Simulation summary

N12 run on Ga3AlP3N (R3m, no. 160) (remark: doubtful: it includes the strain energy of another functional's geometry) finished: formation energy = -0.3 eV/atom
r2SCAN run on Ba2ScAsO6 (Fm-3m, no. 225) finished: formation energy = -2.8 eV/atom